We ran r2SCAN on CaCoSi$_3$ [I4mm, no. 107] and found that its CIELAB lightness L* is 77, its color coordinate a* is 2, its b* value is 2 and its C* (CIELAB color) is 2.